C4H12AuN2O6 (C2/c) was studied in HSE06+D3(BJ), where its volume equals 8.6 Å³/atom.

HfMgSc (I4mm) was studied in WC, where its volume equals 22.3 Å³/atom.

HfMoSi (P-62m) was studied in r2SCAN meta-GGA, where its volume equals 16.4 Å³/atom.

Within GGA-PBE, Cr5ErSi3 (Cmcm) is found to have a volume of 14.3 Å³/atom.